Simulation summary

Si(CH3)2(OC(CH3)(CHC(CH3)(O))) adsorbed on Mo(110) by rev-vdW-DF2 -> smallest bond length between C of the adsorbate and Mo of the surface 2.23 Å, smallest bond length between O of the adsorbate and Mo of the surface 2.11 Å, smallest bond length between Si of the adsorbate and Mo of the surface 2.65 Å, longest C-C bond length in the adsorbate 1.51 Å, max. C-O bond length (adsorbate) 1.48 Å, d_O–Si of the adsorbed species 1.87 Å